DFT results

crystal	space group	method	SOC-induced valence-band spin splitting [meV]	valence-band spin-splitting coefficient α [eV Å]	conduction-band spin splitting [meV]	conduction-band spin-splitting coefficient α [eV Å]
YAgNa₂F₆	P2₁/c, #14	r2SCAN + spin-orbit coupling	0.00	0.00	0.00	0.00
SrTiP₂O₈	C2/m, #12	r2SCAN + spin-orbit coupling	0.00	0.00	0.00	0.00